Calculations on one H2 molecule in bond-switching model of amorphous SiO2 at normal density (at one cell's lowest site, centred 2.99 Å from the nearest atom of the undisturbed glass, closest contact H to O 2.64 Å) with PBE0-D3(BJ) on r²SCAN+rVV10 geometries (remark: not checked against measurements; the glass is a bond-switching model) yield a gas insertion energy E_ins (w.r.t. the free gas, negative for binding) of -0.15 eV. Calculations on a N vacancy paired with a F substitutional on O (V_N–F_O) in sinoite (Si2N2O) (charge -1, spin 1/2, about C1 symmetry) with DD-PBE0 on HSE06 geometries yield a total spin population on the F atoms of 0.02 electrons, a total spin population on the N atoms of 0.20 electrons, a total spin population on the O atoms of 0.04 electrons and a total spin population on the Si atoms of 0.75 electrons.